Computed values

the elementary step MoCl4* → MoCl3* + Cl* on Al-covered Mo(110) with 14.3 preadsorbed Al atoms per nm² (surface cell area 1.12 nm²) was studied in harmonic transition-state theory on optB88-vdW//rev-vdW-DF2 (remark: the same calculation in rev-vdW-DF2 missed its lab check on clean surfaces' barriers; may be too fast, as any rise to the separated fragments isn't counted; further bonds break past the saddle), where its log10 of the reaction probability per incident gas molecule at 300 °C equals 0.0. Within harmonic transition-state theory on RPBE//rev-vdW-DF2, N2H4* dissociation to 2 NH2* on Ru(0001) pre-covered with 5.9 O atoms/nm² (surface cell area 1.02 nm²) (remark: any barrier to entering the layer is left out) is found to have a log10 of the reactive sticking coefficient at 300 °C, neglecting site blocking by the layer of -0.4. splitting of Zn(C2H5)2* into Zn(C2H5)* and C2H5* on the (111) face of iridium with preadsorbed chlorine at 6.8 × 10¹⁴ cm⁻² (surface cell area 1.03 nm²) was studied in harmonic transition-state theory on RPBE//rev-vdW-DF2 (remark: the saddle is mainly another motion than the bond's breaking; may be too fast, as any rise to the separated fragments isn't counted), where its log10 of the reactive sticking coefficient at 300 °C, neglecting site blocking by the layer equals -10.3. Within harmonic transition-state theory on optB88-vdW//rev-vdW-DF2, the reaction MoO2Cl2* → MoOCl2* + O* on Si-terminated tetragonal MoSi2(112) precovered with 6.5 CH3 per nm² (1.24 nm² cell) (remark: the same calculation in rev-vdW-DF2 missed its lab check on clean surfaces' barriers; the layer has a lower arrangement that the search missed; the surface itself rearranges; the layer rearranges into a higher form than its reference, and a lower one may exist; may include a further rebuilding of the surface; may be too fast, as any rise to the separated fragments isn't counted) is found to have a log10 of the reactive sticking coefficient at 300 °C, neglecting site blocking by the layer of 0.0. the reaction Co(tmeda)Cl2* → Co(CH3N(CH2)CH2CH2N(CH3)CH3)Cl2* + H* on Co/Si-terminated CoSi(100) precovered with 2.6 N(CH3)2 per nm² (1.56 nm² cell, tmeda: tetramethylethylenediamine) was studied in harmonic transition-state theory on RPBE//rev-vdW-DF2 (remark: the barrier may be far too high, as the path may not begin at the reactant's lowest pose; any barrier to entering the layer is left out; may be too fast, as any rise to the separated fragments isn't counted), where its log10 of the reactive sticking coefficient at 300 °C, neglecting site blocking by the layer equals -33.8. Within harmonic transition-state theory on r2SCAN+rVV10//rev-vdW-DF2, the reaction (CH3)3CNH2* → CH3C(CH2)(CH3)NH2* + H* on Rh(111) precovered with 1.9 (EtCp) per nm² (1.57 nm² cell) (remark: the same calculation in rev-vdW-DF2 missed its lab check on clean surfaces' barriers; any barrier to entering the layer is left out; the slab's lower magnetic state isn't used; may be too fast, as any rise to the separated fragments isn't counted) is found to have a log10 of the reactive sticking coefficient at 300 °C, neglecting site blocking by the layer of -0.2. Within harmonic transition-state theory on RPBE//rev-vdW-DF2, the reaction Al(CH3CH(CH2)CH3)3* → Al(CH3CH(CH2)CH3)2* + CH3CH(CH2)CH3* on Al-terminated RuAl(100) precovered with 1.2 chd per nm² (1.61 nm² cell, chd: 1,3-cyclohexadiene) (remark: the path may rise further; any barrier to entering the layer is left out; only an estimate, as no saddle converged; may be too fast, as any rise to the separated fragments isn't counted) is found to have a log10 of the reactive sticking coefficient at 300 °C, neglecting site blocking by the layer of -15.7. Within harmonic transition-state theory on rev-vdW-DF2, the reaction Cu(hfac)(cod)* → Cu(cyclo[CH2CH2CHCHCH2CHCHCH])(hfac)* + H* on Al-terminated θ-CuAl2(001) precovered with 13.7 H per nm² (1.83 nm² cell, cod: 1,5-cyclooctadiene, hfac: hexafluoroacetylacetonate) (remark: this method missed its lab check on clean surfaces' barriers; the surface itself rearranges; the layer rearranges into a higher form than its reference, and a lower one may exist; may include a further rebuilding of the surface; any barrier to entering the layer is left out; may be too fast, as any rise to the separated fragments isn't counted) is found to have a log10 of the reactive sticking coefficient at 300 °C, neglecting site blocking by the layer of 0.0. the splitting of surface-bound SiH2I2 into surface-bound SiHI2 and one hydrogen adatom on the Si termination of C54-TiSi2(111) precovered with CH3CH(CH3)O at an areal density of 4.4 nm⁻² (surface cell area 1.36 nm²) was studied in harmonic transition-state theory on optB88-vdW//rev-vdW-DF2 (remark: the same calculation in rev-vdW-DF2 missed its lab check on clean surfaces' barriers; the layer has a lower arrangement that the search missed; the surface itself rearranges; counts from the reactant's rearranged layer; the top may be too high, as its layer is in a higher form than the reactant's; the search may have missed a lower arrangement of the layer), where its log10 of the reactive sticking coefficient at 300 °C, neglecting site blocking by the layer equals -18.7.